DFT results

LaSc2Ga4 (space group Immm), (100) surface, 10.2 Å film | WC | DOS near E_F (about ±0.2 eV) 0.882 states/eV per atom
Ga2 Mg1 Sr1 Zn1 (space group I-4m2), (100) surface, 8.7 Å thick | r2SCAN+D3(BJ)-ATM | DOS near E_F (about ±0.2 eV) 0.484 states/eV per atom
La3 N1 Se1 Te1 (space group P2_1/m), (110) surface, 3.8 Å thick | LDA | DOS near E_F (about ±0.2 eV) 0.911 states/eV per atom
RuPt5 (space group P4/mmm), (101) surface, 8.0 Å film | LDA (VWN) | DOS near E_F (about ±0.2 eV) 1.527 states/eV per atom
Al1 Si1 Sr1 Zn2 (space group I4mm), (100) surface, 8.5 Å thick | r2SCAN | DOS near E_F (about ±0.2 eV) 0.382 states/eV per atom
Fe2PdNi6, (001) film, about 7 Å thick (on the ordered crystal's own axes) | PBEsol | DOS near E_F (about ±0.2 eV) 1.354 states/eV per atom | spin polarization near the Fermi level -72.60 % | highest spin moment of any atom 2.849 μB
Ti3Cu4Al2 (space group P-3m1), (11-20) surface, 4.2 Å film | PBEsol | DOS near E_F (about ±0.2 eV) 0.995 states/eV per atom | spin polarization near the Fermi level -11.91 % | highest spin moment of any atom 0.521 μB
ordered ZrSe0.5Te1.5 (space group Pm) | r2SCAN | DOS near E_F (about ±0.2 eV) 0.159 states/eV per atom